| Crystal | Space group | System | Functional | Remark | Net spin moment of the cell [μB] | Largest spin moment on one atom [μB] |
|---|---|---|---|---|---|---|
| ZnCd₄Mg₃O₈ | Pmm2 | point defect V(Cd)⁰ (site 2 of 3), 32-atom supercell | DFT-r2SCAN | doubtful: the moment doesn't fit the electron count, so bands are partly filled on this k-mesh | 1.75 | 0.246 |
| InTiY₂N | P4/mmm | vanadium incorporated on the titanium sublattice, doped with 16.7% vanadium | DFT-HSE06 | - | 12.11 | 2.205 |
| BiO2 | P-1 | Ir atom occupying a Bi lattice site (6-fold site), substituted fraction x = 1/12 | DFT-PBEsol | - | 2 | 0.809 |
| strontium carbonate | Imm2 | point defect B(C), sublattice concentration 1/8 | MS0 | - | 1 | 0.505 |
| perovskite lanthanum yttrium oxide | - | point defect H(O) (4-fold site), sublattice concentration 1/24 | DFT-r2SCAN | - | 1 | 0.092 |
| Sr₄Te₃ | R3̄m | point defect Teᵢ⁰, 28-atom supercell | r2SCAN+D3(BJ) | - | 0.002 | 0.005 |
| Cd₂Mg₂Se₃Te | R3m | point defect As(Te), sublattice concentration 1/4 | DFT-PBEsol | doubtful: the moment doesn't fit the electron count, so bands are partly filled on this k-mesh | 0.556 | 0.148 |
| In₄Se₃S | P3m1 | point defect V(In)⁰ (site 4 of 4), 32-atom supercell | HSEsol | doubtful | 0.497 | 0.119 |